Simulation summary

r2SCAN run on K2Co2O5 (space group Cmcm) finished: ΔEf = -1.33 eV per atom
r2SCAN run on Fr2HgO2 (space group P42/mnm) finished: ΔEf = -1.01 eV per atom